Computed values

[B2GP-PLYP-D3(BJ)//ωB97X-D3(BJ)] dissociation of gaseous (GaF3)2 into its monomers (remark: not checked against measurements): dissociation energy at 0 K = 1.81 eV
[r²SCAN+rVV10] SiH3(NEt2) adsorbed on bare α-Al2O3(0001), coverage 0.73 per nm², reacted: split into SiC4H12N (on Al and O) and H (on Al), 1 Si-H bond opened (remark: not checked against measurements; other products may be lower): reactive adsorption energy from the gas (negative if exothermic) = -2.62 eV
[ωB97M-V//r²SCAN+rVV10] β-Si3N4(0001) with 6.0 surface NH2 and 6.0 surface NH species per square nanometre, reaction N-H* + N-SiH2I* → (N)2SiH2* + HI (later ligand exchange; following N-H* + SiH2I2 → N-SiH2I* + HI; the grafted Si is bonded to one NH of the surface), 1.50 nm² slab cell (remark: not checked against measurements): ΔE_rxn (separated products) = 0.95 eV, E_rxn, adsorbed final state, no desorption = -0.02 eV, energy required to desorb the gaseous product = 0.97 eV
[RPBE//r²SCAN+rVV10] otherwise bare Si(001)-(2×1), reaction SiH3* → SiH2* + H* (decomposition of an adsorbed fragment; the group's H moves to a surface Si atom that is three or more bonds from its site, and its Si atom bonds to a surface Si atom that is two bonds from its site) at the two atoms of one dimer (Si-SiH3 and Si-H), 2.36 nm² slab cell (remark: r2SCAN+rVV10 missed its lab check on barriers; a bare dimer is flat rather than buckled in some state; a spin crossing wasn't calculated): E_act = 1.21 eV, reverse activation energy = 1.48 eV
[CCSD(T)//ωB97X-D3(BJ)] gas-phase dissociative electron attachment e⁻ + GaMe2Cl → GaMe2⁻ + Cl (remark: not checked against measurements): thermodynamic energy threshold E_thr at 0 K = 3.68 eV
[GGA-PBEsol] Ta at the Σ3 (111)[1-10] symmetric tilt grain boundary in fcc Cu, one solute atom per 0.66 nm² (remark: the same calculation in r2SCAN missed its lab check): min E_seg vs. substitutional solute in bulk Cu (E_seg < 0: segregation favored) = 0.00 eV
[ωB97X-D3(BJ)] gaseous InMe(OH2)⁻, doublet, in loosely held pieces, anion of: aqua(methyl)indium: ZPVE = 1.536 eV, lowest harmonic wavenumber ν̃_min = 25 cm^-1, highest harmonic frequency ω_max = 3810 cm^-1
[r²SCAN] polar orthorhombic (Pca21) Hf0.5Zr0.5O2 with Y on 6.25% of the cation sites, Ti on 3.12% of the cation sites and compensating vacancies on 1.56% of the O sites, stress-free, one quasi-random Zr15Hf14Y2TiO63 cell, single domain, axis 1 the long one and 3 along the polarization as counted from fluorite (remark: not checked against measurements): C11 = 336 GPa, C22 = 383 GPa, C33 = 386 GPa, C23 = 127 GPa, C13 = 103 GPa, C12 = 131 GPa